Simulation summary

Calculations on substitutional Nb on the Cd site (NbCd) in CdAs2 (space group I4_122) (1-in-8 replacement) with MACE-MPA-0 (machine-learned potential) yield a substitution energy of 1.19 eV.

Calculations on substitutional Te on the Sb site (TeSb) (next to 3 Al and 1 Ga) in Ga3Al5As6Sb2 (space group Cm) (1-in-6 replacement) with optB88-vdW (remark: doubtful: it includes the strain energy of another functional's geometry) yield a substitution energy of -0.08 eV.

With MS1, we obtain for substitutional Hf on the Ta site (HfTa) in LiCu2TaSe4 (space group P-42m) (1-in-4 replacement) (remark: doubtful: it includes the strain energy of another functional's geometry) a substitution energy of -0.27 eV.

Calculations on substitutional Pt on the Ir site (PtIr) in La2Ir3Ga (space group R-3m) (1-in-12 replacement) with HSE06 hybrid DFT yield a substitution energy of -0.67 eV.

Calculations on substitutional P on the O site (P_O) (2-fold site) in SrV3O7 (space group Pmmn) (1-in-28 replacement) with N12 (remark: doubtful: it includes the strain energy of another functional's geometry) yield a substitution energy of 5.04 eV.

Calculations on substitutional Si on the Sb site (SiSb) in CsNaSb (space group I4/mmm) (1-in-10 replacement) with DFT (PBEsol) yield a substitution energy of 1.83 eV.

With DFT (PBEsol), we obtain for substitutional P on the C site (PC) in Mg2Ti4CN (space group P-3m1) (1-in-4 replacement) a substitution energy of 0.60 eV.

With r2SCAN meta-GGA, we obtain for substitutional Co on the Ir site (CoIr) in Ba2Ir3O9 (space group I23) (1-in-6 replacement) a substitution energy of -0.45 eV.

With r²SCAN+D3(BJ), we obtain for substitutional As on the Te site (AsTe) (6-fold site) in Te4O9 (space group R-3) (1-in-8 replacement) a substitution energy of 1.36 eV.

Calculations on substitutional Sn on the In site (SnIn) in Ni9InSb2 (space group P4/mmm) (1-in-4 replacement) with PET-OMat-S (machine-learned potential) yield a substitution energy of -0.41 eV.

Calculations on Ag substituting for Nb (5-fold site) in BaNb4O6 (space group P4/mmm) (1 in 16) with PET-OMAD-S (machine-learned potential) yield a substitution energy of 4.12 eV.

With MACE-MPA-0 (machine-learned potential), we obtain for Ge substituting for O (site 3 of 4) in YInO3 (space group P63cm) (1 in 18) a substitution energy of 7.38 eV.